We ran DFT (r2SCAN) on a (001) slab of Zn₂Pd₂Sc (space group C2/m) (Zn termination above Pd) and found that its directionally averaged tensile surface stress is 1.5 N/m.